{"formula": "Sr3SnSe", "sg": "Pm-3m", "xc": "PET-OMat-S (machine-learned potential)", "longitudinal acoustic velocity (polycrystalline average) [km s⁻¹]": 3.425, "polycrystalline transverse sound velocity [km s⁻¹]": 1.940, "ΘD (elastic) [K]": 188.6}
{"formula": "α-PbO2", "sg": "Pbcn, #60", "case": "uniaxial [100] strain of -2.4%", "xc": "DFT-PBEsol", "E_strained − E_unstrained [meV atom⁻¹]": 1.927, "stress along the uniaxial loading direction (positive for tension) [GPa]": -1.755}
{"formula": "AgCuCdSiTe4", "sg": "I-4, #82", "xc": "DFT-PBEsol", "remark": "doubtful: the gap is so narrow that the bands may be inverted", "mh* (harmonic average over directions) [mₑ]": 0.115}
{"formula": "Ti5Pd", "sg": "P4/mmm", "case": "-0.8% uniaxial strain along [001]", "xc": "vdW-DF3-opt2", "calculated Eg [eV]": 0.00}
{"formula": "MoV2Ge", "sg": "Ama2, #40", "xc": "DFT-PBEsol", "calculated Eg [eV]": 0.00}
{"formula": "ZrCo3", "sg": "Pm-3m", "case": "on the lattice of ZrIr3", "xc": "AM05", "calculated Eg [eV]": 0.00}
{"formula": "Ca2MgPd4Ga3", "sg": "P-4m2", "xc": "DFT (LDA)", "remark": "doubtful: it includes the strain energy of another functional's geometry", "formation energy per atom [eV/atom]": -0.73}
{"formula": "Pb4Sn2S3Se3", "sg": "Cm, #8", "case": "-1.5% isotropic strain within the (100) plane", "xc": "r²SCANh+SOC", "calculated Eg [eV]": 0.38}
{"formula": "SrSb4O6Br2", "sg": "I4/mmm, #139", "case": "+0.75% isotropic strain within the (001) plane", "xc": "HSE06+D3", "calculated lowest direct band-gap energy E_dir [eV]": 1.506, "E_strained − E_unstrained [meV atom⁻¹]": 1.192, "mean in-plane normal stress in the tension-positive convention [GPa]": 1.453}
{"formula": "Ba3Sr3SnPb2Ge3", "sg": "C2, #5", "xc": "rev-vdW-DF2", "cell volume per atom [Å³/atom]": 36.0}
{"formula": "pyrite-type SiN2", "case": "+1.2% isotropic strain within the (001) plane", "xc": "PET-OMAD-S+D3(BJ) (machine-learned potential)", "E_strained − E_unstrained [meV atom⁻¹]": 5.278, "mean in-plane normal stress in the tension-positive convention [GPa]": 9.529}
{"formula": "AuCd-type MoPt", "case": "+1.5% isotropic strain within the (001) plane", "xc": "DFT-PBEsol", "average DOS within approximately ±0.2 eV of the Fermi level [states/eV per atom]": 0.794, "average electron speed at the Fermi level [10⁵ m/s]": 3.507, "E_strained − E_unstrained [meV atom⁻¹]": 12.48, "mean in-plane normal stress in the tension-positive convention [GPa]": 8.521}
{"formula": "NbOF2", "sg": "P4/mmm, #123", "xc": "DFT (LDA)", "incompressibility [GPa]": 155}
{"formula": "TaW4MoP6", "sg": "P3m1, #156", "xc": "PET-MAD-S 1.6 (machine-learned potential)", "formation energy per atom [eV/atom]": 0.09}
{"formula": "LiMoPO", "sg": "Pmma", "case": "+2.4% biaxial strain in the (100) plane", "xc": "revTPSS", "average DOS within approximately ±0.2 eV of the Fermi level [states/eV per atom]": 0.642}
{"formula": "Mg5Zr3", "sg": "I4/mmm, #139", "case": "-4.5% isotropic strain within the (001) plane", "xc": "DFT (r2SCAN)", "out-of-plane strain normal to (001) [%]": 4.785}